Calculated properties

Ni6Ga2Cd (C2/m)
functional: DFT (PBEsol)
remark: without LO-TO splitting
highest zone-center phonon: 261 cm-1

rutile CrO₂ (#136)
functional: HSE06 hybrid DFT
remark: not the ground state
largest spin moment on one atom: 1.872 μB